First-principles data

Calculations on NaYAsBr (R3m, rhombohedral) with PBE yield a calculated lowest direct band-gap energy E_dir of 2.205 eV. Calculations on Sr3Zr2SnO9 (P4/mmm, tetragonal) with MACE-MPA-0 (machine-learned potential) yield a V/N of 14.5 Å³/atom. With r2SCAN, we obtain for Sb2POI (P4/nmm, tetragonal) (remark: doubtful: it includes the strain energy of another functional's geometry) a formation energy from the elements of -0.49 eV atom⁻¹. Calculations on TiCrC2 (Fd-3m, cubic) with r2SCAN (remark: doubtful: it includes the strain energy of another functional's geometry) yield a relative energy vs. R-3m ordering of -63.03 meV/atom. With revPBE, we obtain for ordered Al0.5Ga0.5P (Ima2, orthorhombic) (remark: doubtful: it includes the strain energy of another functional's geometry) a relative energy vs. P-4m2 ordering of -0.330 meV/atom. With HSE06@PBE, we obtain for PbSnO2 (P4mm, tetragonal) a calculated band gap of 1.23 eV. With PET-OMat-S (machine-learned potential), we obtain for Zr8C3N5 (C2/m, monoclinic) (C2/m atomic arrangement with 54% mixed pairs) a lowest zone-center optical phonon frequency (negative if imaginary) of 111.7 cm^-1. With HSEsol, we obtain for ScAlN2 (P3m1) a calculated band gap of 4.32 eV.